Compound	Space group	Method	Bader charge of H [e]
Li$_2$RhH$_6$	Fm$\bar{3}$m	DFT-r2SCAN	-0.26